Computed values

## orthorhombic CuIn2 [Amm2], at 0.5 GPa
DFT (PBE) results
atomic volume: 22.8 Å^3/atom